* bare (111) face of CoSi<sub>2</sub> whose outermost trilayer is Si–Co–Si, etch step HCl(g) → Cl (on 1 Si) + H (on 1 Co and 1 Si) (HCl breaking its H-Cl bond), periodic surface cell, 1.10 nm² in area: transition-state theory on rev-vdW-DF2//r2SCAN+rVV10 (remark: not checked against measurements) log10 of the rate per empty site in s⁻¹ for gas-phase reactant at 1 Torr crossing the barrier at 25 °C 3.4, log10 of the rate per empty site in s⁻¹ for gas-phase reactant at 1 Torr crossing the barrier at 250 °C 3.3, log10 of the rate per empty site in s⁻¹ for gas-phase reactant at 1 Torr crossing the barrier at 600 °C 3.5, log10 of the rate coefficient in s⁻¹ for crossing the activation barrier from the adsorbed state, 25 °C 9.2, log10 of the rate coefficient in s⁻¹ for crossing the activation barrier from the adsorbed state, 250 °C 10.4